{"compound": "LiGaGe2P4", "space_group": "I-42m", "method": "r2SCAN+rVV10", "density [g/cc]": 3.62, "energy relative to competing phases [meV per atom]": 39, "cohesive energy of the solid [eV per atom]": 3.64}
{"compound": "ordered GaSe0.75S0.25", "space_group": "P63/mmc", "method": "HSE06", "theoretical electronic band gap [eV]": 1.99}
{"compound": "CsRbWO2F4", "space_group": "Ama2", "system": "temperature: 300", "method": "Boltzmann equation in r2SCAN", "mean fractional phonon linewidth at T = 300 K from r²SCAN Boltzmann transport calculations [%]": 8.30}
{"compound": "Sc2MoN4", "space_group": "Fd-3m", "system": "temperature: 300", "method": "r2SCAN", "largest principal value of the r2SCAN BTE lattice thermal conductivity tensor at 300 K [W m⁻¹ K⁻¹]": 16.38, "directionally averaged lattice thermal conductivity κ_l at 300 K for a monoisotopic composition (Peierls–Boltzmann equation, r2SCAN) [W m⁻¹ K⁻¹]": 16.59, "Γ_4ph/Γ_total of heat-carrying phonons at 300 K (r2SCAN, BTE) [%]": 4.4, "phonon MFP at 50% of cumulative κ_L at 300 K from the Boltzmann transport equation with r2SCAN [nm]": 100.1, "κ_ph,a (300 K, r2SCAN BTE) [W m⁻¹ K⁻¹]": 16.38, "κ_L along b at 300 K (r2SCAN, phonon BTE) [W m⁻¹ K⁻¹]": 16.38}
{"compound": "ZnTiN2", "space_group": "P3m1", "method": "r2SCANh", "remark": "without LO-TO splitting", "highest phonon wavenumber at q = 0 (without LO–TO splitting) [cm-1]": 727}
{"compound": "LiIr2Al4", "space_group": "R-3m", "method": "r2SCAN", "median-to-maximum ratio of the plasma frequencies along the three principal axes": 1, "solar-weighted absorptance of a planar surface [%]": 31, "visible light transmittance of a film 10 nm thick [%]": 43, "quasi-static Q_LSPR (−ε_1/ε_2) at 800 nm": 1.18, "R at 800 nm [%]": 78, "difference in %R between polarizations (λ = 800 nm) [points]": 9}
{"compound": "YCoC", "space_group": "P42/mmc", "method": "PBEsol, quasi-harmonic to first order", "average linear thermal expansion coefficient at 300 K (PBEsol) [ppm/K]": 4.6, "linear thermal expansivity α averaged from 300 K to 1000 K using the PBEsol functional [ppm/K]": 5.6, "PBEsol Grüneisen parameter γ at 300 K": 0.84, "thermal pressure coefficient αK_T at 300 K (PBEsol) [MPa/K]": 1.94, "a-axis thermal expansion coefficient at 300 K (PBEsol) [ppm/K]": -0.5, "PBEsol linear thermal expansion coefficient along the b axis at 300 K [ppm/K]": -0.5}
{"compound": "Y2ScAlO", "space_group": "P4/mmm", "method": "r2SCAN", "volume per atom [A^3/atom]": 19.7}
{"compound": "O1-nickel dioxide", "method": "strained cells' levels (r2SCAN, without spin-orbit coupling)", "electron DP constant [eV]": 2.4}
{"compound": "Ba3Ir2O9", "space_group": "R-3c", "method": "r2SCAN", "maximum magnetic moment on an individual atom [μ_B]": 0.95, "saturation magnetisation μ_0M_s [T]": 0.00, "E(lowest non-FM order) − E(FM) [meV per magnetic atom]": -80}
{"compound": "Si2BP", "space_group": "I-42d", "system": "(111) surface", "method": "r2SCAN", "remark": "may be polar", "surface energy γ [J/m2]": 1.86}
{"compound": "AgZn2InS4", "space_group": "I-42m", "method": "r2SCAN", "density [g/cc]": 4.56, "energy relative to competing phases [meV per atom]": 18, "cohesive energy of the solid [eV per atom]": 3.26}
{"compound": "BiRu2O7", "space_group": "I212121", "method": "r2SCAN", "density [g/cc]": 6.58, "energy relative to competing phases [meV per atom]": 94, "cohesive energy of the solid [eV per atom]": 4.46, "N(E_F) [per eV per atom]": 0.17}
{"compound": "pyrite-type CdSe2", "method": "r2SCAN+rVV10", "volume per atom [A^3/atom]": 24.4}
{"compound": "Sr2LaO3", "space_group": "Immm", "method": "r2SCAN+rVV10, from the optical spectrum", "Drude plasma energy ħω_p [eV]": 4.27}
{"compound": "DyMg3Ni8", "space_group": "R3m", "method": "r2SCAN, with independent particles", "extinction coefficient κ of the film at a wavelength of 193 nm": 1.88, "thin-film refractive index (n) at λ = 193 nm": 0.98}
{"compound": "Cs2CdGeTe4", "space_group": "C2/c", "system": "temperature: 300", "method": "Boltzmann equation in PET-MAD, on a structure that the potential relaxed and DFT didn't", "average phonon linewidth-to-frequency ratio at 300 K from the Boltzmann transport equation with a machine-learned interatomic potential [%]": 8.75}
{"compound": "InGeSiP", "space_group": "Pmn21", "method": "r2SCAN+rVV10", "remark": "without LO-TO splitting", "highest phonon wavenumber at q = 0 (without LO–TO splitting) [cm-1]": 466}
{"compound": "Ta4W7O31", "space_group": "Cm", "method": "HSE06", "theoretical electronic band gap [eV]": 2.73}
{"compound": "calcium antimonide (Ca3Sb2)", "space_group": "P213", "method": "r2SCAN+rVV10", "magnetic moment [μB/atom]": 0.00}
{"compound": "K2Tl2Al3Si3O12Cl", "space_group": "P23", "method": "r2SCAN", "magnetic moment [μB/atom]": 0.00}
{"compound": "Cu3Al", "space_group": "I4/mmm", "system": "(1 1 0)-oriented surface", "method": "PBEsol", "surface energy γ [J/m2]": 1.82}
{"compound": "TlBiSb", "space_group": "Imm2", "method": "r2SCAN+rVV10", "magnetic moment [μB/atom]": 0.00}
{"compound": "CdIn3SnP5", "space_group": "C2221", "method": "HSE06", "theoretical min. direct gap [eV]": 1.29}
{"compound": "Gd2Fe3Ni7", "space_group": "C2/m", "method": "r2SCAN", "magnetic moment [μB/atom]": 0.28}
{"compound": "ScZrSb2", "space_group": "Pmma", "method": "r2SCAN+rVV10", "G [GPa]": 48, "elastic modulus [GPa]": 121}
{"compound": "LiBiS2", "space_group": "Fd-3m", "method": "r2SCAN", "formation energy per atom [eV per atom]": -0.85}
{"compound": "Ti3SnO8", "space_group": "Pm", "system": "(0 0 1)-oriented surface", "method": "r2SCAN", "surface energy γ [J/m2]": 0.72}
{"compound": "Sn3TaO8", "space_group": "Immm", "method": "r2SCAN", "G [GPa]": 98, "elastic modulus [GPa]": 249}
{"compound": "BaSrPH", "space_group": "P21/c", "method": "r2SCAN+rVV10", "density [g/cc]": 3.96, "energy relative to competing phases [meV per atom]": 20, "cohesive energy of the solid [eV per atom]": 3.57}
{"compound": "strontium cyanate (SrC2O2N2)", "space_group": "R3c", "method": "r2SCANh", "remark": "without LO-TO splitting", "highest phonon wavenumber at q = 0 (without LO–TO splitting) [cm-1]": 1601}
{"compound": "Ge3P4", "space_group": "Pnma", "method": "HSE06", "magnetic moment [μB/atom]": 0.00}